Relaxed structures from a DFT study of Sn at the coincidence interface of Ru(0001) with N-terminated WC-type TaN(0001)

They can include metastable forms and reference structures, such as a clean host or a free molecule. Learned potentials proposed many of the starting structures, and made any amorphous part.

A slab (N52Ru96SnTa39), relaxed in r2SCAN with the first 42 atoms held:
188
Lattice="10.8172 0 0 -5.4086 9.368 0 0 0 33.39" pbc="T T F"
Ta 4.583 0.255 13.347
Ta -0.413 1.661 13.347
Ta 8.302 3.828 13.335
Ta 3.303 5.285 13.347
Ta 6.23 6.021 13.335
Ta -1.652 6.719 13.335
Ta 7.492 0.954 13.354
Ta 2.491 2.4 13.387
Ta 5.381 3.136 13.359
Ta 0.409 4.535 13.359
Ta 1.243 7.454 13.354
Ta 4.147 8.16 13.354
Ta -3.725 8.898 13.359
N -2.918 5.523 14.436
N 7.064 2.662 14.49
N -0.89 3.343 14.483
N 4.998 4.857 14.483
N -0.022 6.229 14.49
N 5.84 7.677 14.49
N -2.044 8.369 14.483
N 9.161 0.468 14.593
N 1.214 1.15 14.598
N 4.213 1.919 14.598
N 2.047 4.132 14.598
N 2.891 6.958 14.593
N 0.83 9.143 14.593
Ru 2.39 0.808 16.337
Ru 5.179 0.779 16.27
Ru 7.926 0.835 16.33
Ru -0.256 0.883 16.27
Ru 3.921 3.108 16.337
Ru 1.163 3.284 16.337
Ru 2.551 5.538 16.27
Ru 3.827 7.844 16.33
Ru 1.129 7.889 16.33
Ru 6.608 3.131 16.376
Ru -1.511 3.24 16.385
Ru 5.219 5.446 16.385
Ru -2.918 5.523 16.42
Ru -0.2 5.601 16.376
Ru -4.344 7.837 16.376
Ru -1.644 7.882 16.385
Sn 10.813 0.004 4.881
N 9.267 0.444 6.424
N 1.152 1.115 6.429
N 5.791 7.81 6.422
N 4.14 1.915 6.514
N 7.079 2.634 6.504
N -0.857 3.355 6.509
N 2.05 4.043 6.501
N 4.992 4.817 6.506
N -2.941 5.568 6.484
N -0.009 6.241 6.498
N 2.919 6.956 6.512
N -2.087 8.424 6.508
N 0.876 9.125 6.497
Ta 4.604 0.235 7.492
Ta 7.52 0.961 7.52
Ta 2.471 2.365 7.534
Ta 5.399 3.118 7.506
Ta 8.296 3.876 7.476
Ta 0.417 4.563 7.512
Ta 3.308 5.252 7.494
Ta 6.212 6.041 7.512
Ta -1.666 6.721 7.502
Ta 1.236 7.44 7.508
Ta -0.436 1.745 7.579
Ta 4.109 8.122 7.577
Ta -3.689 8.871 7.578
N 9.127 0.486 9.065
N 1.264 1.212 9.074
N 4.148 1.933 9.1
N 7.053 2.627 9.089
N -0.825 3.357 9.106
N 2.084 4.082 9.096
N 4.991 4.799 9.09
N -2.919 5.51 9.077
N 0 6.242 9.091
N 2.902 6.97 9.108
N 5.821 7.666 9.063
N -2.085 8.404 9.105
N 0.819 9.133 9.09
Ta 4.57 0.244 10.466
Ta 7.477 0.96 10.465
Ta -0.418 1.676 10.472
Ta 2.495 2.404 10.483
Ta 5.399 3.123 10.467
Ta 8.314 3.835 10.452
Ta 0.413 4.559 10.471
Ta 3.322 5.283 10.467
Ta 6.235 5.998 10.453
Ta -1.668 6.721 10.457
Ta 1.241 7.447 10.469
Ta 4.154 8.166 10.471
Ta -3.747 8.886 10.472
N -2.918 5.521 11.845
N 9.151 0.47 11.891
N 1.253 1.197 11.896
N 4.152 1.93 11.896
N 7.067 2.638 11.869
N -0.836 3.344 11.866
N 2.069 4.074 11.895
N 4.972 4.81 11.866
N -0.003 6.244 11.869
N 2.897 6.965 11.89
N 5.818 7.685 11.869
N -2.072 8.415 11.866
N 0.831 9.134 11.889
Ru 1.136 1.635 18.403
Ru 3.83 1.611 18.403
Ru 6.527 1.604 18.411
Ru 9.247 1.621 18.406
Ru -0.201 3.958 18.439
Ru 2.504 3.956 18.403
Ru 5.185 3.953 18.439
Ru 1.161 6.295 18.411
Ru 3.845 6.306 18.406
Ru -0.213 8.642 18.406
Ru 2.49 8.646 18.39
Ru -2.922 8.659 18.439
Ru 5.191 8.67 18.411
Ru 7.892 3.961 18.452
Ru -1.562 6.298 18.452
Ru 6.549 6.31 18.452
Ru -0.216 0.848 20.541
Ru 5.187 0.832 20.542
Ru 7.896 0.84 20.529
Ru 2.5 5.519 20.542
Ru 1.138 7.861 20.529
Ru 3.845 7.866 20.53
Ru 2.482 0.842 20.565
Ru -1.567 3.186 20.558
Ru 1.146 3.186 20.565
Ru 3.843 3.171 20.565
Ru 6.55 3.175 20.559
Ru -2.918 5.523 20.572
Ru -0.211 5.528 20.559
Ru 5.2 5.52 20.559
Ru -4.277 7.865 20.559
Ru -1.571 7.861 20.558
Ru 1.136 1.619 22.712
Ru 3.843 1.619 22.712
Ru 6.547 1.617 22.706
Ru 9.249 1.616 22.702
Ru -0.214 3.961 22.706
Ru 2.489 3.964 22.712
Ru 5.193 3.961 22.706
Ru 7.897 3.96 22.71
Ru -1.565 6.305 22.711
Ru 1.139 6.307 22.706
Ru 3.839 6.307 22.702
Ru 6.544 6.306 22.71
Ru -2.919 8.648 22.706
Ru -0.211 8.648 22.703
Ru 2.489 8.646 22.692
Ru 5.19 8.647 22.706
Ru -0.218 0.839 24.835
Ru 2.487 0.84 24.841
Ru 5.193 0.839 24.835
Ru 7.897 0.838 24.835
Ru -1.567 3.18 24.837
Ru 1.136 3.181 24.84
Ru 3.84 3.181 24.84
Ru 6.543 3.18 24.839
Ru -2.921 5.523 24.841
Ru -0.215 5.523 24.839
Ru 2.488 5.524 24.835
Ru 5.19 5.522 24.837
Ru -4.274 7.867 24.839
Ru -1.568 7.867 24.838
Ru 1.137 7.867 24.835
Ru 3.838 7.865 24.835
Ru 1.138 1.621 26.887
Ru 3.84 1.621 26.887
Ru 6.547 1.618 26.884
Ru 9.25 1.619 26.884
Ru -0.214 3.963 26.883
Ru 2.488 3.961 26.887
Ru 5.192 3.96 26.883
Ru 7.898 3.96 26.881
Ru -1.566 6.306 26.881
Ru 1.137 6.307 26.884
Ru 3.84 6.305 26.884
Ru 6.543 6.304 26.881
Ru -2.922 8.648 26.884
Ru -0.215 8.647 26.884
Ru 2.489 8.646 26.881
Ru 5.19 8.646 26.884

A slab (N52Ru96SnTa39), relaxed in r2SCAN with the first 42 atoms held:
188
Lattice="10.8172 0 0 -5.4086 9.368 0 0 0 33.39" pbc="T T F"
Ta 4.583 0.255 13.347
Ta -0.413 1.661 13.347
Ta 8.302 3.828 13.335
Ta 3.303 5.285 13.347
Ta 6.23 6.021 13.335
Ta -1.652 6.719 13.335
Ta 7.492 0.954 13.354
Ta 2.491 2.4 13.387
Ta 5.381 3.136 13.359
Ta 0.409 4.535 13.359
Ta 1.243 7.454 13.354
Ta 4.147 8.16 13.354
Ta -3.725 8.898 13.359
N -2.918 5.523 14.436
N 7.064 2.662 14.49
N -0.89 3.343 14.483
N 4.998 4.857 14.483
N -0.022 6.229 14.49
N 5.84 7.677 14.49
N -2.044 8.369 14.483
N 9.161 0.468 14.593
N 1.214 1.15 14.598
N 4.213 1.919 14.598
N 2.047 4.132 14.598
N 2.891 6.958 14.593
N 0.83 9.143 14.593
Ru 2.39 0.808 16.337
Ru 5.179 0.779 16.27
Ru 7.926 0.835 16.33
Ru -0.256 0.883 16.27
Ru 3.921 3.108 16.337
Ru 1.163 3.284 16.337
Ru 2.551 5.538 16.27
Ru 3.827 7.844 16.33
Ru 1.129 7.889 16.33
Ru 6.608 3.131 16.376
Ru -1.511 3.24 16.385
Ru 5.219 5.446 16.385
Ru -2.918 5.523 16.42
Ru -0.2 5.601 16.376
Ru -4.344 7.837 16.376
Ru -1.644 7.882 16.385
N 9.145 0.488 6.51
N 1.241 1.208 6.515
N 4.154 1.928 6.515
N 7.065 2.648 6.506
N -0.841 3.37 6.507
N 2.074 4.09 6.515
N 4.987 4.812 6.507
N -2.919 5.531 6.499
N -0.006 6.25 6.506
N 2.907 6.973 6.51
N 5.818 7.695 6.506
N -2.087 8.412 6.507
N 0.825 9.133 6.51
Ta 4.567 0.24 7.512
Ta 7.479 0.962 7.509
Ta -0.422 1.685 7.511
Ta 2.49 2.402 7.522
Ta 5.399 3.123 7.511
Ta 8.312 3.844 7.501
Ta 0.411 4.561 7.511
Ta 3.324 5.283 7.512
Ta 6.235 6.008 7.501
Ta -1.67 6.725 7.501
Ta 1.243 7.444 7.509
Ta 4.155 8.17 7.509
Ta -3.749 8.891 7.511
N 9.148 0.476 9.092
N 1.248 1.2 9.099
N 4.152 1.922 9.099
N 7.063 2.636 9.089
N -0.834 3.356 9.09
N 2.074 4.076 9.099
N 4.981 4.8 9.09
N -2.918 5.522 9.081
N 0 6.241 9.089
N 2.905 6.964 9.092
N 5.819 7.689 9.088
N -2.083 8.41 9.09
N 0.828 9.126 9.092
Ta 4.573 0.242 10.469
Ta 7.484 0.958 10.467
Ta -0.419 1.676 10.469
Ta 2.491 2.4 10.486
Ta 5.4 3.123 10.469
Ta 8.315 3.838 10.456
Ta 0.411 4.558 10.469
Ta 3.319 5.282 10.469
Ta 6.233 6.005 10.456
Ta -1.667 6.724 10.456
Ta 1.242 7.445 10.467
Ta 4.155 8.164 10.467
Ta -3.746 8.887 10.469
N -2.918 5.522 11.846
N 9.152 0.469 11.89
N 1.253 1.196 11.896
N 4.152 1.93 11.896
N 7.067 2.638 11.869
N -0.836 3.344 11.866
N 2.067 4.074 11.896
N 4.972 4.809 11.866
N -0.003 6.244 11.869
N 2.897 6.965 11.89
N 5.817 7.686 11.869
N -2.072 8.415 11.866
N 0.832 9.134 11.89
Ru 1.136 1.635 18.403
Ru 3.831 1.611 18.404
Ru 6.527 1.605 18.413
Ru 9.248 1.62 18.408
Ru -0.2 3.958 18.44
Ru 2.504 3.955 18.403
Ru 5.185 3.953 18.439
Ru 1.162 6.294 18.411
Ru 3.845 6.306 18.406
Ru -0.213 8.643 18.406
Ru 2.49 8.646 18.391
Ru -2.921 8.659 18.439
Ru 5.19 8.671 18.411
Ru 7.893 3.96 18.452
Ru -1.561 6.298 18.452
Ru 6.549 6.31 18.452
Ru -0.216 0.847 20.543
Ru 5.188 0.831 20.543
Ru 7.897 0.84 20.532
Ru 2.5 5.519 20.54
Ru 1.139 7.862 20.531
Ru 3.846 7.868 20.531
Ru 2.482 0.842 20.564
Ru -1.567 3.185 20.559
Ru 1.146 3.185 20.564
Ru 3.844 3.171 20.564
Ru 6.551 3.175 20.561
Ru -2.917 5.522 20.572
Ru -0.21 5.528 20.558
Ru 5.2 5.52 20.557
Ru -4.277 7.865 20.558
Ru -1.57 7.861 20.558
Ru 1.138 1.62 22.712
Ru 3.841 1.62 22.712
Ru 6.55 1.615 22.711
Ru 9.246 1.614 22.708
Ru -0.211 3.963 22.705
Ru 2.49 3.963 22.715
Ru 5.191 3.962 22.706
Ru 7.898 3.961 22.707
Ru -1.566 6.305 22.708
Ru 1.14 6.305 22.706
Ru 3.839 6.305 22.702
Ru 6.546 6.307 22.708
Ru -2.919 8.646 22.703
Ru -0.211 8.647 22.699
Ru 5.192 8.647 22.703
Ru 2.49 8.65 22.699
Ru -0.214 0.836 24.827
Ru 2.488 0.838 24.842
Ru 5.19 0.836 24.828
Ru 7.897 0.838 24.847
Ru -1.567 3.184 24.828
Ru 1.135 3.18 24.84
Ru 3.842 3.179 24.84
Ru 6.545 3.183 24.832
Ru -2.921 5.53 24.848
Ru -0.215 5.523 24.841
Ru 2.488 5.526 24.835
Ru 5.192 5.523 24.84
Ru -4.267 7.862 24.846
Ru -1.574 7.863 24.844
Ru 1.133 7.865 24.826
Ru 3.843 7.864 24.828
Ru 1.127 1.624 26.889
Ru 3.851 1.623 26.889
Ru 6.475 1.658 26.91
Ru 9.321 1.66 26.907
Ru 5.196 3.949 26.885
Ru -0.217 3.952 26.886
Ru 2.49 3.962 26.881
Ru 7.899 3.965 26.883
Ru -1.562 6.302 26.885
Ru 1.146 6.315 26.885
Ru 3.833 6.312 26.886
Ru 6.539 6.302 26.884
Ru -0.219 8.643 26.884
Ru 2.488 8.567 26.904
Ru 5.196 8.643 26.885
Ru -2.92 8.653 26.886
Sn 7.906 0.84 29.047
